Q: What does HSE06 give for Al<sub>6</sub>N<sub>5</sub>As [R3, #146] ((0001) biaxial strain, ε = +0.5%)?
A: The computed E<sub>gap</sub> is 3.17 eV.

Q: What does r2SCAN give for InNi<sub>4</sub> [Immm, #71] (ISPIN = 1)?
A: The DOS near E<sub>F</sub> (about ±0.4 eV) is 1.434 states/eV per atom and the energy with respect to the ferromagnetically initialized state is 42.74 meV per Ni atom.

Q: What does HSE06 give for Al<sub>2</sub>SiSe [I-42d, #122] (external pressure of 4 GPa)?
A: The computed smallest direct gap is 1.899 eV.

Task: estimate the PBEsol result for GaVO<sub>4</sub> [P2/c, #13] (keeping the GaTaO<sub>4</sub> lattice).
Answer: absorption edge at α = 10 μm⁻¹ 1.972 eV, reflectivity at 589 nm 36.29 %, index of refraction at 589 nm 3.878, k at 589 nm 0.745, index of refraction at 193 nm 1.808 and k at 193 nm 1.804

Q: What does HSE06 give for Rh<sub>4</sub>Ir<sub>2</sub>In<sub>2</sub>BC [I4/mmm, #139]?
A: The DOS near E<sub>F</sub> (about ±0.2 eV) is 0.397 states/eV per atom.

Q: What does rMS-RPBEl give for zinc-blende SiGe [F-43m]?
A: The mean atomic volume is 21.6 Å³/atom.

Task: estimate the r2SCAN result for TaNb<sub>2</sub>C [Cmmm, #65].
Answer: mean atomic volume 15.2 Å³/atom

Q: What does DSH give for Rb<sub>2</sub>CaSe<sub>2</sub>O<sub>8</sub> [R-3m, #166] ((0001) biaxial strain, ε<sub>∥</sub> = -2.25%, ε<sub>⊥</sub> = 0)?
A: The computed E<sub>gap</sub> is 8.66 eV.